We ran r2SCAN+rVV10 on the reaction O-Ta(NMe2)4* + H2O + H2O → O-Ta(NMe2)3(OH)* + HNMe2 + H2O (co-reactant's ligand exchange; following O-H* + Ta(NMe2)5 → O-Ta(NMe2)4* + HNMe2; the grafted Ta is bonded to one O of the surface) on α-cristobalite SiO2(101) with 4.9 single silanols per nm² (1.63 nm² cell) and found that its length of the new Ta-O bond in the product is 1.91 Å.